Q: What does PW6B95-D3(BJ)//ωB97X-D3(BJ) give for the ligand-exchange pathway from MoOCl3 + AlI3 to MoOCl2I + AlClI2 in the gas phase (remark: not checked against measurements)?
A: The enthalpy change from reactants to products at 298 K is -21.4 kJ/mol.

Task: estimate the transition-state theory on HSE06-D3(BJ)//r2SCAN+rVV10 result for the reaction O-H* + MoF6 → O-MoF5* + HF at a full inhibitor layer of trimethoxy(propyl)silane (bound by Si(nPr)(OMe)3 + H* → SiC5H13O2* + CH4O; 2.8 per nm²) on non-crystalline SiO2 with 4.1 surface OH groups per square nanometer (lateral cell area 1.45 nm², under 10 Pa of gas) (remark: not checked against measurements; one patch of a glass that a learned potential made; the slab has a lower form; with estimated vibrations).
Answer: log10[k(400 °C)/s⁻¹] for the adsorbed precursor state reacting -6.6

Q: What does one-shot HSE06 on r2SCAN+rVV10 orbitals and geometries give for a freestanding corundum-type Al2O3 (α phase, R-3c) nanosheet with (0001) faces and a thickness of 8 cation layers (lattice allowed to relax in the film plane, areas evaluated as cut, nothing adsorbed, axes of the 4.8 × 4.8 × 13.0 Å cell) (remark: not checked against measurements)?
A: The surface energy σ (mean of both faces) is 1.70 J/m^2 and the energy relative to the bulk α (corundum, R-3c) phase is 259.2 meV per cation.

Task: estimate the RPBE//rev-vdW-DF2 result for the reaction H2* → 2 H* on Al-terminated RuAl(100) precovered with 7.4 Al per nm² (1.07 nm² surface supercell) (remark: a stray imaginary mode, so a lower structure may lie near).
Answer: transition-state energy relative to the adsorbed reactant 0.81 eV

Task: estimate the ωB97X-D3(BJ) result for the gas-phase protolysis Al(N(CH3)2)3 + HCl → Al(N(CH3)2)2Cl + HN(CH3)2.
Answer: newly formed Al–Cl bond distance in product 1 2.10 angstrom, MBO(Al–Cl) for the new bond in the first product 1.13, partial atomic charge (Hirshfeld) on Al in product 1 0.57 e, newly formed H–N bond distance in product 2 1.01 angstrom and Mayer's bond order for the new hydrogen-nitrogen bond in the second-listed product 0.98

Task: estimate the CCSD(T)//ωB97X-D3(BJ) result for gaseous GeHI (name: iodogermylene) (remark: not checked against measurements; probably a little low, as the bonds to iodine come out too short).
Answer: vertical electron affinity (VEA) 1.35 eV and anion vertical detachment energy 1.60 eV

Task: estimate the r2SCAN meta-GGA result for an O atom (bonded to 2 In, 1 Ga and 1 Zn at 1.96 to 2.40 Å) in InGaZnO4 in the amorphous state (melt-quench model no. 6, without defects) (remark: such values missed their lab check; a learned potential made the glass).
Answer: NQCC C_Q for ¹⁷O 2.86 MHz and electric field gradient asymmetry parameter 0.23

Task: estimate the r2SCAN with a full core hole result for an O atom (of a hydroxyl; neighbours In at 2.08 Å (which has 4 O), In at 2.15 Å (6 O); H at 0.985 Å; 0.98 Å from the defect) at interstitial H (charge +1; as a hydroxyl; nearest metals Ga at 2.4 Å, In at 2.4 Å, In at 2.7 Å, Zn at 2.8 Å and Zn at 3.0 Å) in amorphous mixed oxide of indium, gallium and zinc in the atomic proportions 2:1:2 (convolved with a 1 eV broadening function, energies calibrated on the observed peak of ZnO) (remark: such values missed their lab check; a learned potential made the glass).
Answer: E_onset (O K-edge, σ = 0.25 Mb) 532.81 eV, normalized first moment of the O K-edge XAS spectrum over 528–548 eV 539.23 eV, O K-edge NEXAFS peak position (1st of 3) 535.0 eV, O K-edge XAS peak position (peak 2 of 3) 538.9 eV and O K-edge XAS peak energy E_peak (3rd of 3) 546.3 eV

Q: What does HSE06 (partly with r2SCAN force constants) + T-matrix and Boltzmann transport give for the As_Ga defect in zinc-blende GaP (charge state +2, free-carrier scattering neglected, defect concentration 1 × 10²⁰ cm⁻³, T = 300 K, RTA) (remark: the same calculation in r2SCAN missed its lab check on dopants that give free carriers; the defect's scattering is probably a little low)?
A: The vibrational frequency below which modes carry 50% of the phonon heat flux is 1.9 THz and the phonon mean-free-path threshold below which 50% of heat conduction occurs is 880 nm.

Task: estimate the PBE0-D3(BJ)//ωB97X-D3(BJ) result for the removal of CF3 from gaseous P(CF3)2 to leave P(CF3) (remark: not checked against measurements).
Answer: bond strength (BDE, 0 K) 2.66 eV

Task: estimate the DFT (PBEsol) result for a single adatom of W on the Ta(110) substrate capped with one pseudomorphic Ti layer (remark: the same calculation in r2SCAN+rVV10 missed its lab check on metal adatoms; the added element's arrangement is assumed).
Answer: atomic adsorption energy with respect to the isolated atom (negative means binding) -6.691 eV

Q: What does ωB97M-V//ωB97X-D3(BJ) give for the gas-phase reaction Ru(CO)(PF3)⁻ → Ru(CO)⁻ + PF3 (remark: not checked against measurements)?
A: The energy change on dissociation at 0 K is 2.15 eV.

Task: estimate the RPBE//rev-vdW-DF2 result for a layer of C6H6 adsorbed on the silicon-terminated (10-11) face of hexagonal-phase MoSi2 (1.07 nm² surface supercell) (remark: not checked against measurements; a wider cell binds a lone adsorbate more strongly).
Answer: ΔE_ads per adsorbate (mean, 0.9 nm^-2, negative = exothermic) 1.30 eV

Q: What does r2SCAN meta-GGA give for an O atom (bonded to 2 In and 2 Zn at 1.96 to 2.15 Å) in amorphous ternary oxide containing indium and zinc in a mole ratio of 1 to 3 (melt-quench model no. 3, without defects) (remark: such values missed their lab check; a learned potential made the glass)?
A: The NQCC C_Q for ¹⁷O is 2.12 MHz and the electric field gradient asymmetry parameter is 0.65.

Task: estimate the r2SCAN meta-GGA result for RuO2 (P4_2/mnm) (remark: run without spin, though r2SCAN would give the crystal moments).
Answer: formation energy from the elements -1.17 eV/atom
In the lab, RuO2 (P42/mnm) shows a formation enthalpy of -304.6 kJ/mol (298 K).

Q: What does LAK on r2SCAN geometries give for an O atom (bonded to 2 In and 2 Ga; to 1 In and 2 Ga without the defect; 3.97 Å from the defect) at an O vacancy holding one H (charge -1; as H on metal; the missing O was bonded to 2 In and 1 Ga; nearest metals In at 2.0 Å, In at 2.0 Å, In at 3.4 Å, In at 3.4 Å and In at 3.5 Å) in amorphous In-Ga oxide (In:Ga = 3:1) (remark: such values missed their lab check; a learned potential made the glass; metals trap two of the electrons, and in HSE06 such forms are almost never as stable as charge +1)?
A: The NQCC C_Q for ¹⁷O is 2.28 MHz.

Task: estimate the r2SCAN+rVV10 result for a surface Si atom (bonded to O and 2 Si, and to O of the adsorbate; 1.4 Å below the adsorbate-free surface's top heavy atom) beside reacted HCOOH (inserted into a surface Si-Si bond) on Si(100)-(2×1), with one OH and one H on each dimer, and every OH on the same side of the row (coverage 0.85 per nm²) (remark: other products may be lower).
Answer: length of the Si–O bond 1.65 angstrom, shortest Si–Si bond length 2.33 angstrom, upper end of the Si–Si bond-length range 2.36 angstrom and surface–adsorbate Si–O bond length 1.65 angstrom

Task: estimate the HISS result for the Ir_i defect in 4H-SiC (spin state with total moment 0 μB for defect charge +3 and 1 μB for defect charge +2) (remark: one charge is never the lowest (negative U); such values missed their lab check).
Answer: photon energy of vertical emission on electron capture at charge +3, if radiative 1.67 eV, vertical absorption energy for exciting an electron from the defect at charge +2 to the conduction band 2.71 eV, vertical emission energy for radiative hole capture at charge state +2 0.97 eV and vertical photoionisation energy for hole release from charge state +3 2.01 eV

Task: estimate the RPBE//rev-vdW-DF2 result for SiF adsorbed on Co/Si-terminated CoSi(100) (1.17 nm² surface supercell) (remark: not checked against measurements; lies above a mixture of thinner and denser layers in rev-vdW-DF2).
Answer: average formation energy per adsorbate at a coverage of 13.7 nm⁻², relative to gas-phase HF, SiH4 and H2 -0.79 eV

Q: What does HISS give for V_S near the a-Al2O3/1L-MoS2 interface (1.5 Å into the monolayer MoS2 from interface 1, total charge 0, reaction: the S vacancy + H2 → 2 H on its cations) (remark: one path at one site in one model; not checked against measurements)?
A: The reaction energy ΔEr (EFS − EIS) is -0.52 eV.

Q: What does RPBE ΔSCF on r2SCAN+rVV10 geometries give for a C atom (in CH3; bonded to 3 H, and to 3 Co of the surface) of reacted SiMe3Cl (split into C2H6Si (on Co), CH3 (on Co) and Cl (on Co)) on bare Co(0001) surface (surface coverage 1.19 nm⁻²) (remark: not checked against measurements; other products may be lower)?
A: The C 1s core-level shift relative to C bonded to 3 H and Si in gas-phase SiMe3Cl (adsorbate-free surface's work function added) is -1.39 eV.

Q: What does r2SCAN meta-GGA give for the Fe_La defect in hexagonal La2O3 (most stable geometry for each charge state) (remark: not checked against measurements)?
A: The relaxation volume of the defect with charge 0 is -3.3 Å^3.

Q: What does binary-encounter-Bethe (BEB) theory on Hartree-Fock orbitals with an ωB97M-V threshold give for gaseous SnH2(OH)2 (name: dihydridodihydroxotin) (remark: not checked against measurements)?
A: The Maxwellian EII rate coefficient at kT_e = 2 eV is 1e-16 m³/s, the Maxwellian EII rate coefficient at kT_e = 3 eV is 1e-15 m³/s, the Maxwellian EII rate coefficient at kT_e = 5 eV is 8.1e-15 m³/s and the Maxwellian EII rate coefficient at kT_e = 10 eV is 4.8e-14 m³/s.

Task: estimate the ωB97M-V//ωB97X-D3(BJ) result for gaseous Mo(NtBu)F (name: (tert-butylimido)fluoromolybdenum).
Answer: contribution of molybdenum 5s atomic orbitals to the molecular orbital holding the excess electron in the relaxed anion 66 %, contribution of molybdenum 4d atomic orbitals to the molecular orbital holding the excess electron in the relaxed anion 30 % and excess-electron orbital RMS radius (optimised anion) 2.1 angstrom